Calculated properties

SrNbNO2 (No. 99) was studied in MS1, where its average volume per atom equals 14 Å³/atom.
Ir4Se3SF4 (No. 160) was studied in r2SCAN+D3(BJ), where its average volume per atom equals 17 Å³/atom.
Ca3MgRh4N4 (No. 121) was studied in MS-B86bl, where its average volume per atom equals 16 Å³/atom.
Y5LaN6 (No. 12) was studied in PET-MAD-S 1.6 (machine-learned potential), where its average volume per atom equals 15 Å³/atom.